{"formula": "LiRuPb2O6", "sg": "R3", "xc": "HSE06", "net magnetization [Bohr magnetons per atom]": 0.1}
{"formula": "monoclinic Ti₂TaHfO₈", "sg": "C2/m", "case": "+4.5% biaxial strain in the (001) plane", "xc": "HSE06", "net magnetization [Bohr magnetons per atom]": 0.1}
{"formula": "monoclinic MnSr₂O₃", "sg": "C2/c", "case": "+2% biaxial strain in the (001) plane", "xc": "HSEsol", "remark": "not the ground state", "net magnetization [Bohr magnetons per atom]": 0.8}
{"formula": "orthorhombic Ni₂PtCo₂Fe₃", "sg": "Fmmm", "xc": "HSE06", "remark": "doubtful: the cell isn't fully relaxed", "net magnetization [Bohr magnetons per atom]": 1.9}